Computed values

AuCu3-type In3Y [No. 221] by PET-OMAD-S (machine-learned potential) (remark: without LO-TO splitting) => highest zone-center phonon 163 cm-1
C2PtRb2 [No. 164], cell parameters taken from K2PtC2 by DFT (r2SCAN) (remark: doubtful) => hole mass (harmonic mean over directions) 0.366 m_e
Al2AsSb [No. 160] by DFT (PBE) (remark: without LO-TO splitting) => highest zone-center phonon 346 cm-1
AlO4Ta [No. 7] by r2SCAN+rVV10 => formation energy -3.23 eV/atom
CdS3Se3Zn5 [No. 8], -1.5% equibiaxial strain in (001), other strain components zero by DFT (PBEsol) => mean distance to the nearest neighbour 2.345 Å, shortest distance from Zn to its first shell of neighbours 2.290 Å, longest distance from Zn to its first shell of neighbours 2.435 Å
O4SnZr [No. 65], -2% (010) biaxial strain by DFT (PBEsol) (remark: doubtful) => mean in-plane stress, positive in tension -12.26 GPa
CuPt-type As2GaIn, +3.6% (0001) biaxial strain by PET-OMat-S (machine-learned potential) (remark: without LO-TO splitting) => highest zone-center phonon 226 cm-1
AgW [No. 67] by DFT (PBE) => volume 17.0 Å³/atom
CdTe2Zn [No. 156] by PET-OMAD-S (machine-learned potential) => bulk modulus 43 GPa
NiRh4Al5 [P4/m] by PET-OMat-S (machine-learned potential) (remark: without LO-TO splitting) => highest zone-center phonon 369 cm-1
L12 TaRh3 [Pm-3m] by DFT (PBEsol) => lowest optical phonon at the zone centre (negative if imaginary) 132.0 cm⁻¹
NbS4Sn, 2D slab by PW91+SOC => density of states within about 0.2 eV of the Fermi level 0.458 states/eV per atom
Bi2Sb2Se3Te3 [Cm] by HSE06@PBE => calculated smallest direct gap 0.501 eV
Ba2O6TiZr [No. 25], uniaxial strain ∥ [100]: -1.6% by PET-OMat-S (machine-learned potential) => volume 14.3 Å³/atom
BiCa2O6Ta [No. 123] by DFT (r2SCAN) => volume 14.9 Å³/atom
Se2W, 2D slab, cell parameters taken from WS2 by DFT (PBE) => ionization potential 4.94 eV
MgSnS2 [P4mm] by rev-vdW-DF2 => volume 24.4 Å³/atom
Zn3Se2 [P4mm] by PET-OMat-S (machine-learned potential) => formation energy -0.25 eV/atom
RhCoAl2 [Fm-3m] by DFT-LDA => lowest optical phonon at the zone centre (negative if imaginary) 224.9 cm⁻¹
GeO4Si [No. 109], uniaxial strain ∥ [110]: +1% by rigid-ion Morse (force field) => energy relative to the unstrained cell 0.936 meV/atom, uniaxial stress, positive in tension 3.310 GPa
SnGeSi6 [Pm], +0.75% uniaxial strain along [010] by GFN1-xTB (tight binding) => energy relative to the unstrained cell 0.419 meV/atom, uniaxial stress, positive in tension 0.746 GPa
ScSb [P63/mmc] by DFT (r2SCAN) => calculated band gap 0.00 eV
AlIn2Sb3 [No. 8] by revTPSS (remark: doubtful: it includes the strain energy of another functional's geometry) => energy relative to the Cm order with 44% unlike pairs -5.702 meV/atom
AlGaO3 [No. 161], -1.5% (0001) biaxial strain by PET-OMat-S+D3(BJ) (machine-learned potential) => volume 9.0 Å³/atom